Calculated properties

HSE06 ΔSCF on r²SCAN geometries gives an In atom (neighbours O at 2.06, 2.13, 2.27 and 2.30 Å; H at 1.82 Å; nearest metal Zn at 3.29 Å; 1.82 Å from the defect) at an O vacancy holding one H (charge -1; as H on metal; the missing O was bonded to 4 In; nearest metals In at 2.0 Å, In at 2.2 Å, In at 2.3 Å, In at 2.4 Å and Zn at 3.3 Å) in amorphous In-Zn mixed oxide with a molar In-to-Zn ratio of 5:1 (remark: not checked against measurements; a learned potential made the glass; it may ionize in a larger cell; metals trap two of the electrons, and in HSE06 such forms are almost never as stable as charge +1; without the cell's charged background, about 0.2 eV higher per unit of positive charge) an In 3d BE shift vs. mean In BE of the defect-free film of 0.19 eV.

LAK ΔSCF on r²SCAN geometries predicts that an In atom (with a share of the trapped electrons; neighbours O at 2.10, 2.14, 2.26, 2.29 and 2.61 Å; nearest metal Zn at 2.87 Å; 1.84 Å from the defect) at an O vacancy with one H 2.3 Å away (charge -1; as H on metal; the missing O was bonded to 2 In and 2 Zn; the metals nearest to the vacant site are Zn at 1.6 Å, In at 1.8 Å, Zn at 1.9 Å, In at 2.3 Å and Ga at 3.4 Å) in a-InGaZnO4 (cooling rate 270 K/ps) (remark: not checked against measurements; a learned potential made the glass; it may ionize in a larger cell; metals trap two of the electrons, and in HSE06 such forms are almost never as stable as charge +1; without the cell's charged background, about 0.2 eV higher per unit of positive charge) has an In 3d BE shift vs. mean In BE of the defect-free film of -0.67 eV.